First-principles data

## SrAl2ZrO6 [R32]
SCAN results
electron effective mass m*: 1.41 m_0

## ordered Si0.5Ge0.5 [P-3m1], uniaxial strain ε = -3% along [0001]
GW (G0W0@PBE) results
remark: doubtful: the step to a band edge, which was taken from another method's bands, may not hold here
computed minimum direct band gap: 0.698 eV

## ordered W0.5Mo0.5Se1.75Te0.25 [P3m1]
PBE+D3(BJ) results
E_form: -0.55 eV atom⁻¹

## Hf4Zr3Mn [Pmm2], +1.12% shear strain between [001] and [010]
DFT (PBE) results
density of states within about 0.2 eV of the Fermi energy: 0.993 states/eV per atom
electron spin polarization in an energy window around E_F: 9.58 %
highest spin magnetic moment among all atomic sites: 3.272 μB
strain energy per atom: 0.270 meV atom⁻¹
shear stress component: 0.341 GPa

## ordered Ga0.5In0.5Sb [C2/m]
DFT (PBE) results
cell parameter a: 7.954 Å
unit-cell parameter b: 3.295 Å
c: 8.031 Å
density: 6.799 g/cm3
average nearest-neighbor distance ⟨d_NN⟩: 2.949 Å
∠(a, c) of the conventional cell: 96.58 degrees

## SnMgO2, two-dimensional (2D) nanosheet
DFT (PBE) results
computed band gap: 2.49 eV

## ordered HfSn0.5Si0.5O4 [I-4m2]
DFT (PBEsol) results
cell parameter a: 6.703 Å
c: 6.365 Å
density: 7.337 g/cm3
average nearest-neighbor distance ⟨d_NN⟩: 1.839 Å

## NbAl [Cmmm]
DFT (PBEsol) results
isotropic aggregate V_S: 3.507 km/s
Debye temperature derived from elastic moduli: 458.7 K

## wurtzite aluminium phosphide [P6_3mc]
GFN1-xTB (tight binding) results
cell volume per atom: 21.5 Å³ per atom

## In2GaAs3 [Cm]
DFT (PBE) results
remark: doubtful: it includes the strain energy of another functional's geometry
E_form: -0.25 eV atom⁻¹

## TaW2 [Fmmm]
DFT (LDA) results
cell volume per atom: 15.9 Å³ per atom

## BaCaLuAsO6 [F-43m]
DFT (PBE) results
E_form: -2.57 eV atom⁻¹